DFT results

We ran N12 on monoclinic Co6Al3Ga5 [Pm] (remark: doubtful: it includes the strain energy of another functional's geometry) and found that its mixing energy relative to Co3Ga4 and Co3Al4 in the R-3m structure is -1.776 meV per atom.